crystal	symmetry	functional	result
LaPdZnPb2	I-4m2, tetragonal	r2SCAN+SOC	formation energy -0.45 eV/atom
AgGa3	P4/mmm, tetragonal	PBEsol	volume 17.3 Å³/atom